Computed values

With r2SCAN ΔSCF on r2SCAN+rVV10 geometries, we obtain for an O atom (bonded to 2 Al and 2 Ru of the surface; one of 2 alike) of reacted O2 (split into 2 × O (on Al and Ru)) on clean (110) surface of RuAl (surface coverage 1.00 nm⁻²) (remark: not checked against measurements; other products may be lower) a core-level O 1s binding-energy shift (relative to O bonded to 2 H in gaseous H2O, after adding the adsorbate-free surface's work function) of -5.44 eV, an initial-state part of the O 1s shift (relative to O bonded to 2 H in gaseous H2O, after adding the adsorbate-free surface's work function) of 0.30 eV and a final-state (screening) part of the O 1s shift (relative to O bonded to 2 H in gaseous H2O, after adding the adsorbate-free surface's work function) of -5.74 eV.

With DFT (r2SCAN), we obtain for tetragonal WSi<sub>2</sub> (I4/mmm) (C11b structure, equibiaxial tension in the (110) plane, out-of-plane stress relaxed) a lowest phonon frequency (over a small supercell's wavevectors without the translations, negative if imaginary, at 8% biaxial strain) of 1.62 THz.

Calculations on EtCOOH adsorbed on amorphous SiO2 with 4.1 OH per nm² (associative (non-dissociative) adsorption at 0.69 nm⁻²) with RPBE-D3//r2SCAN+rVV10 (remark: the same calculation in r2SCAN+rVV10 missed its lab check; one small patch, and a learned potential made the glass; the surface is metastable, as it has a lower form) yield an adsorption energy (negative if bound) of -1.05 eV.

With B2GP-PLYP-D3(BJ)//ωB97X-D3(BJ), we obtain for the gas-phase dissociative ionization e⁻ + InMe(NH2)2 → InMe(NH2)⁺ + NH2 + 2 e⁻ (remark: not checked against measurements) a thermochemical threshold energy at 0 K of 9.31 eV.

Calculations on Ni-for-Al substitution at the Σ5 (310)[001] symmetric tilt grain boundary in NiAl of CsCl type (one antisite atom per 0.78 nm²) with DFT-PBEsol (remark: not checked against measurements) yield a Rice-Wang change in the work of separation per antisite atom (negative if embrittling) (antisite atom left where the cleavage finds it) of 0.80 eV.

Calculations on tetragonal Cu<sub>2</sub>LaSi<sub>2</sub> (I4/mmm) (r2SCAN lattice parameters and atomic positions) with PBEsol + Boltzmann transport with a constant mean free path (remark: not checked against measurements) yield a transverse orbital magnetoresistance Δρ/ρ (averaged over three axes, with field times mean free path at 100 T nm) of 0.81 %, a transverse orbital magnetoresistance Δρ/ρ (averaged over three axes, with field times mean free path at 1000 T nm) of 25 %, a longitudinal orbital magnetoresistance Δρ/ρ (averaged over three axes, with field times mean free path at 100 T nm) of 0.57 % and a longitudinal orbital magnetoresistance Δρ/ρ (averaged over three axes, with field times mean free path at 1000 T nm) of 20 %.

Calculations on an F atom (bonded to Hf of the surface) of reacted hexafluorobutadiene (split into C4F5 (on Hf and O) and F (on Hf)) on bare monoclinic HfO2(-111) (coverage 0.76 per nm²) with HSE06 ΔSCF on r2SCAN+rVV10 geometries (remark: its lab check passed, but had no case like this; other products may be lower) yield a core-level F 1s binding energy (from the vacuum level of the adsorbate-free surface, calibrated to one measured line) of 688.66 eV.

With hybrid DFT (HSE06), we obtain for a substitutional fluorine impurity (F_O) in low-density (5.24 g cm⁻³) amorphous InGaZnO<sub>4</sub> (where the host O had bonds of 1.83 Å to Ga, 1.98 Å to Zn and 2.05 Å to In) (remark: a learned potential made the glass; not checked against measurements; one site in one model; includes a lasting rearrangement of the glass) a transition level below conduction band (+1/-1) of -0.19 eV.

With ωB97M-V//ωB97X-D3(BJ), we obtain for gaseous FeBr2 (name: iron dibromide) (remark: not checked against measurements) a vertical ionization energy of 10.20 eV, an adiabatic ionization energy of 10.03 eV, a vertical electron affinity of 2.25 eV, an adiabatic electron affinity of 2.27 eV and an anion vertical detachment energy of 2.32 eV.

Calculations on TiO<sub>2</sub> (rutile) ((110) film clamped to the lattice of RuO2, space group Cmm2, the ideal rutile cell's axes a ≤ b) with DFT-PBEsol (remark: the same calculation in PBEsol on the r2SCAN+rVV10 structure missed its lab check) yield an optical permittivity along a of 7.37, an optical permittivity along b of 7.37 and an optical permittivity along c of 7.70.

With HSE06-D3(BJ)//r2SCAN+rVV10, we obtain for the reaction BuSH → SBu* + H* (by S-H scission; BuSH = butanethiol) on amorphous TiO<sub>2</sub> film surface with an areal OH density of 4.1/nm² (A = 1.46 nm² per cell) (remark: not checked against measurements; one patch of a glass that a learned potential made; the product is barely a minimum) a reaction energy (from the separated reactants to the adsorbed products) of -0.89 eV.

With transition-state theory on HSE06-D3(BJ)//r2SCAN+rVV10, we obtain for the reaction [C11H19O2]* + RuO4 → [C11H19O2]O2RuO2* at a full inhibitor layer of 2,2,6,6-tetramethyl-3,5-heptanedione (enol) (bound by Hthd + NH2* → C11H19O2* + NH3; 1.7 per nm²) on amorphous Si3N4 with 4.3 NH2 and 4.3 NH per nm² (1.16 nm² cell, gas at 10 Pa) (remark: not checked against measurements; its edge-sharing tetrahedra may be unusually reactive; its electronic state is in doubt; one patch of a glass that a learned potential made; the slab has a lower form; with estimated vibrations) a Arrhenius activation energy of the reaction from the adsorbed state (250 °C) of 0.88 eV, a log10 of the rate constant of the reaction from the adsorbed state in s⁻¹ (250 °C) of 2.6 and a log10 of the forward rate per site in s⁻¹, ignoring the reverse reaction (250 °C) of -5.9.

Calculations on the aqueous reaction CH3C(O)OOH + GeH3(GeH3) → CH3COOH + GeH3(OGeH3) (undissociated molecules at 1 mol/L in pure water, no explicit solvent) with LC-ωPBE-D3(BJ)/SMD//B3LYP-D4 (remark: checked against only a few measurements) yield a Gibbs energy of reaction at 25 °C of -349.0 kJ/mol.

With DFT (r2SCAN), we obtain for an O atom (neighbours Ga at 1.79 Å (which has 3 O), Zn at 1.91 Å (4 O), Zn at 2.07 Å (4 O); 1.72 Å from the defect) at an O vacancy holding one H (charge 0; as H on metal; the missing O was bonded to 2 Ga and 1 Zn; nearest metals Zn at 1.6 Å, Ga at 1.9 Å, Ga at 2.2 Å, Zn at 3.3 Å and Zn at 3.6 Å) in amorphous Ga-Zn oxide (Ga:Zn = 2:1) (remark: a learned potential made the glass; this form is never the stable one in HSE06) a net s spin on the atom (in its PAW sphere) of 0.004 electrons and a net p spin on the atom (in its PAW sphere) of 0.099 electrons.

Calculations on an O atom (bonded to 3 Ga; 3.89 Å from the defect) at interstitial H (charge -1; as a hydroxyl; nearest metals Ga at 2.2 Å, Ga at 2.7 Å, Ga at 3.0 Å, Ga at 3.2 Å and Ga at 3.3 Å) in amorphous form of Ga<sub>2</sub>O<sub>3</sub> with LAK on r2SCAN geometries (remark: such values missed their lab check; a learned potential made the glass; metals trap two of the electrons, and in HSE06 such forms are almost never as stable as charge +1; includes a lasting rearrangement of the glass) yield a quadrupole coupling C_Q of ¹⁷O of 4.95 MHz.

With r2SCAN+rVV10, we obtain for CF<sub>2</sub> adsorbed on a bare NiSi(010) slab, Pnma convention with the shortest lattice constant along b (associative (non-dissociative) adsorption at 0.89 nm⁻²) (remark: the thin slab distorts; the surface is metastable, as it has a lower form; at best metastable, as a reacted form is lower in r2SCAN+rVV10; a bond of the surface opens) a net Bader charge on the adsorbate of -1.32 e and a work function change on adsorption of 0.34 eV.